{"compound": "Mg₄ScY₅ (001)", "space_group": "P4/mmm", "system": "Y-terminated, with Mg, Y, Mg and Y beneath and, on the other side, Mg-terminated, with Y and Sc beneath", "method": "r²SCAN", "surface energy γ̄ (mean of top and bottom surfaces) [J/m2]": 1.00, "isotropic part of the mean tensile surface stress [N/m]": 1.2}
{"compound": "C15 ZrCo2", "space_group": "Fd-3m", "system": "(110) surface, ending in ZrCo over Co and, on the other side, ending in Co over ZrCo", "method": "r²SCAN", "surface energy γ̄ (mean of top and bottom surfaces) [J/m2]": 2.43, "isotropic part of the mean tensile surface stress [N/m]": 1.6}